Computed values

| compound | symmetry | method | remark | net moment [μB per atom] |
|---|---|---|---|---|
| MnTe | Fm-3m | DFT-HSE06 | not the ground state | 2.48 |